We ran r²SCAN on CuS3SnY [Cmcm] and found that its effective electron mass in the a direction is 0.47 m_e, its me*[010] is 0.51 m_e and its electron mass parallel to the c-axis is 1.6 m_e.
When Ra2US6 [P42/nmc] is calculated with r²SCAN+rVV10, the main component Vzz of the EFG tensor at Ra is 15.2 ×10²¹ V/m² and the EFG asymmetry parameter η at the Ra site is 0.33.